Simulation summary

harmonic transition-state theory on rev-vdW-DF2 gives the reaction Si<sub>3</sub>H<sub>8</sub>* → SiH<sub>3</sub>SiH<sub>2</sub>* + SiH<sub>3</sub>* on Si-terminated C54-TiSi<sub>2</sub>(111) precovered with 4.4 CH<sub>3</sub>CH(CH<sub>3</sub>)O per nm² (periodic surface cell of 1.36 square nanometres) (remark: this method missed its lab check on clean surfaces' barriers; the layer has a lower arrangement that the search missed; the saddle has no imaginary mode on a rigid slab; the surface itself rearranges; counts from the reactant's rearranged layer; the top may be too high, as its layer is in a higher form than the reactant's; the search may have missed a lower arrangement of the layer) a log10 of the reactive sticking coefficient at 300 °C, neglecting site blocking by the layer of -26.2.

RPBE//r2SCAN+rVV10 gives the reaction TiCl4 → TiCl3* + Cl* (dissociative adsorption) on Pt(111) surface, no adsorbates or surface termination groups (1.07 nm² simulation cell) (remark: r2SCAN+rVV10 missed its lab check on barriers; its electronic state is in doubt) a transition-state energy relative to the adsorbed state of 0.23 eV, a ΔE‡ measured from the infinitely separated reactants of 0.59 eV, a reverse activation barrier E<sub>a</sub>(rev) of 0.12 eV and an overall energy barrier (largest rise from any state to a later one) of 0.59 eV.

rev-vdW-DF2 gives the reaction Ni(dmap)2* → Ni(CH3N(CH3)CH2C(CH3)O)(dmap)* + H* on Ni/Si-terminated NiSi(111) precovered with 3.9 CH3 per nm² (1.54 nm² cell, dmap: 1-dimethylamino-2-propoxide) (remark: this method missed its lab check on clean surfaces' barriers; the barrier may be far too high, as the path may not begin at the reactant's lowest pose; the layer rearranges into a higher form than its reference, and a lower one may exist) an apparent activation energy relative to the gas-phase reactant of 0.67 eV.

PW6B95-D3(BJ)//ωB97X-D3(BJ) predicts that the homogeneous gas reaction in which PtCl2(CO)2 oxidatively adds HI to afford PtHCl2I(CO)2 (remark: the same calculation in ωB97M-V missed its lab check on transition metals' reaction enthalpies) has a reaction enthalpy ΔH<sub>r</sub> (298 K) of 68.7 kJ mol⁻¹.

LDA predicts that an antiparallel bilayer of MgBr2 on GaSe in AbbA CbA stacking (sites lettered from the bottom, anions in capitals, strained to a common lattice) (remark: not checked against measurements) has an E<sub>VBM</sub> − E<sub>vac</sub> (top side) of -5.789 eV and an E<sub>C</sub> − E<sub>vac</sub>,top of -3.795 eV.

HISS gives V_O with 2 added F near the m-HfO<sub>2</sub>(001)/a-SiO<sub>2</sub> interface (d = 0.8 Å from interface 2 into m-HfO<sub>2</sub>) (remark: one site in one model; not checked against measurements) a −ΔE for the capture of 2 free F atoms, with q = 0 before and after capture of 13.13 eV and a binding energy (positive if bound) relative to 2 free F atoms (Fermi level at the CBM of monoclinic HfO2) of 12.74 eV.

HSE06 gives a single H substituting for one O in amorphous In–Ga oxide of composition In:Ga = 2:1 (mean over the 9 sites having 2 In and 1 Ga as neighbours) (remark: a learned potential made the glass; not checked against measurements; the RPA puts such levels lower in energy; some of its traps are shallow in r2SCAN, and may ionise in a larger cell; leaves out sites that trap nothing; at some sites another trap is over 1 eV lower) a (+1/-1) CTL below the CBM of -1.00 eV and a +1/-1 defect level depth below the conduction band edge (positive = below E<sub>C</sub>), after any hop to a lower-energy site in each charge state of -1.16 eV.

PBEsol (partly with r2SCAN force constants) + T-matrix and Boltzmann transport gives Te on Si's site in diamond cubic Si in Fd-3m (neutral, 1e20 defects/cm³) (remark: the same calculation in r2SCAN missed its lab check; rough, as its electronic state depends on the k-points; sensitive to a small gap between the defect's levels) a mode-averaged phonon-defect scattering rate at ν = 1 THz of 1.1 ns⁻¹, a mode-averaged phonon-defect scattering rate at ν = 1.5 THz of 14 ns⁻¹, a mode-averaged phonon-defect scattering rate at ν = 2 THz of 460 ns⁻¹, a mode-averaged phonon-defect scattering rate at ν = 3 THz of 99 ns⁻¹, a mode-averaged phonon-defect scattering rate at ν = 4 THz of 100 ns⁻¹ and a mode-averaged phonon-defect scattering rate at ν = 6 THz of 130 ns⁻¹.

B3LYP-D4/C-PCM predicts that the second transition state in the aqueous cleavage of the Sn-O bond of Sn(CH3)(OH)2-OSn(OH)2CH3 (a cluster model of a tin-oxo resist) by two HF (3 further explicit waters, etchant at 1 mol/L, its parts already together, a path on which the metal first binds the new group; at this point: Sn-F forms and H transfer) has an interatomic distance r(Sn-O) for the bond to the departing group of 2.175 Å, an imaginary frequency (absolute value) of 79 1/cm, a Sn-F distance (forming bond) of 2.765 Å and an entering group–reaction centre–leaving group angle of 74 degrees.

harmonic transition-state theory on r2SCAN+rVV10//rev-vdW-DF2 predicts that the reaction CuO(iPr-amd)* → CuO* + iPr-amd* on Cu(111) (iPr-amd: N,N'-diisopropylacetamidinate) (remark: the same calculation in rev-vdW-DF2 missed its lab check on barriers; the saddle has no imaginary mode on a rigid slab) has a log₁₀ of the forward rate constant k<sub>f</sub> (s⁻¹) at 200 °C of 3.7, a log₁₀ of the forward rate constant k<sub>f</sub> (s⁻¹) at 300 °C of 5.3, a log₁₀ of the forward rate constant k<sub>f</sub> (s⁻¹) at 400 °C of 6.4 and a log10 of the reverse rate constant in s⁻¹ at 300 °C, per site at unit coverages of 11.8.

r2SCAN+rVV10//rev-vdW-DF2 gives NH<sub>3</sub>(ads) on Mo(321) with an initial acetylacetonate coverage of 1.8 per nm² (1.67 nm² cell, acac: acetylacetonate) (remark: the same calculation in rev-vdW-DF2 missed its lab check on clean surfaces; the layer has a lower arrangement that the search missed) an adsorption energy E<sub>ads</sub> (negative = bound) of -1.26 eV.

r2SCAN on HSE06 geometries predicts that Os on the Zr site (Os<sub>Zr</sub>) in monoclinic ZrO<sub>2</sub> (charge +1, spin 3/2, about C1 symmetry, nucleus: O with 1 Os at 2.04 Å and 3 Zr at 2.23 to 2.52 Å, 2.04 Å from the atom with the most spin) (remark: in a test radical the isotropic part was over 25% off the all-electron value) has an isotropic ¹⁷O hyperfine constant A<sub>iso</sub> of -6.44 MHz and an anisotropic ¹⁷O hyperfine coupling constant b (A∥ = a + 2b) of 3.15 MHz.

rev-vdW-DF2//r2SCAN+rVV10 gives SiH<sub>3</sub>(NiPr<sub>2</sub>) on the (111) face of fluorinated bixbyite In<sub>2</sub>O<sub>3</sub> with 3.4 bridging F/nm² (coverage 0.56 per nm², reacted: its Si on 2 O, rearranged, and in the adsorbate 1 Si-H bond opened and 1 N-H bond formed, and in the surface 1 In-F and 1 In-O bonds opened) (remark: not checked against measurements; electrons probably enter the slab's conduction band, so it's sensitive to the cell and method; other products may be lower) a reactive adsorption energy from the gas (negative if exothermic) of -2.55 eV.

HSE06 ΔSCF predicts that a Si atom (bonded to 1 F at 1.63 Å, 1 O at 1.65 Å, 1 Si at 2.35 Å and 1 Ge at 2.43 Å; bonded to the added F; 0.3 Å into the Si0.75Ge0.25 from the Si0.75Ge0.25/SiO2 interface at the channel's upper face) at an O vacancy with added 2 F (charge 0; 0.2 Å into the Si0.75Ge0.25 from the Si0.75Ge0.25/SiO2 interface at the channel's upper face) in a stack of HfO2/SiO2 on Si0.75Ge0.25(001) strained to Si (remark: atoms' shifts narrowly missed their lab check; one small model of the interface; the alloy is an ordered stand-in; the frozen core made Si's shifts 12% too large in test molecules) has a Si 2p core-level shift (CLS) referenced to the same atom in the defect-free cell of 0.27 eV.

harmonic transition-state theory on r2SCAN+rVV10//rev-vdW-DF2 predicts that the reaction Al(CH3)3* → Al(CH3)2* + CH3* on Al-terminated γ-TiAl(110) precovered with 17.5 F per nm² (periodic surface cell of 1.37 square nanometres) (remark: the same calculation in rev-vdW-DF2 missed its lab check on clean surfaces' barriers; the surface itself rearranges; the layer rearranges into a lower form than its reference; the layer has a lower arrangement that the search missed; the barrier may be too high, as the path starts above the reactants' lowest state; the search may have missed a lower arrangement of the layer; may include a further rebuilding of the surface; the slab's lower magnetic state isn't used) has a log10 of the reverse rate constant in s⁻¹ at 300 °C, per site at unit coverages of -4.6.

r2SCAN ΔSCF gives an In atom (with a share of the trapped electrons; neighbours O at 2.18, 2.22, 2.37 and 2.41 Å; nearest metal Zn at 2.70 Å; 1.45 Å from the defect) at an O vacancy with one H 3.0 Å away (charge -1; as H on metal; the missing O was bonded to 1 In and 2 Zn; the metals nearest to the vacant site are In at 1.5 Å, Zn at 1.7 Å, Zn at 2.6 Å, Ga at 3.1 Å and Zn at 3.1 Å) in amorphous phase of In-Ga-Zn-O with 1:1:4 cation stoichiometry (remark: not checked against measurements; a learned potential made the glass; metals trap two of the electrons, and in HSE06 such forms are almost never as stable as charge +1; without the cell's charged background, about 0.2 eV higher per unit of positive charge) an In 3d XPS binding energy shift vs. the mean over In atoms in the defect-free film of -0.21 eV.